DFT results

1. Mg₃Nb₆O₁₁ (magnesium niobium oxide) (P-3m1), W-for-Mg substitution (6-fold site), substitution level 1/6: DD-RSH-CAM calculated largest Eg near the Fermi energy 0.374 eV, calculated gap between the highest occupied and lowest unoccupied levels 0.374 eV, total spin magnetic moment of the cell 2 Bohr magnetons, maximum site-projected spin moment 1.699 Bohr magnetons
2. Rb2MgCdF6 (P4/mmm): HSE06 hybrid DFT calculated largest Eg near the Fermi energy 6.681 eV, calculated gap between the highest occupied and lowest unoccupied levels 6.681 eV
3. Sr3SeF3 (R-3): DD-RSH-CAM calculated largest Eg near the Fermi energy 2.495 eV, calculated gap between the highest occupied and lowest unoccupied levels 1.989 eV
4. CaAl₂Se₄ (calcium aluminum selenide) (Cccm), In-for-Al substitution, substitution level 1/12: MS0 calculated largest Eg near the Fermi energy 3.180 eV, calculated gap between the highest occupied and lowest unoccupied levels 3.180 eV
5. Cs₂MnF₅ (cesium manganese fluoride) (P4/mmm), Co-for-Mn substitution, substitution level 1/4: r2SCAN+rVV10 (remark: not the ground state; doubtful: the moment doesn't fit the electron count, so bands are partly filled on this k-mesh) calculated largest Eg near the Fermi energy 0.806 eV, calculated gap between the highest occupied and lowest unoccupied levels 0.000 eV
6. CsAlCl₄ (cesium aluminum chloride) (Pnma), neutral Al-site vacancy, supercell of 24 atoms: PBEsol+SOC (remark: doubtful: the cell, or its vacuum, may be too small for this result) calculated largest Eg near the Fermi energy 2.232 eV, calculated gap between the highest occupied and lowest unoccupied levels 0.754 eV
7. Ba₂VN₃ (barium vanadium nitride) (Cmcm): DD-RSH-CAM calculated largest Eg near the Fermi energy 2.215 eV, calculated gap between the highest occupied and lowest unoccupied levels 2.215 eV
8. Sc5Al3N8 (R-3m): HISS calculated largest Eg near the Fermi energy 2.096 eV, calculated gap between the highest occupied and lowest unoccupied levels 2.096 eV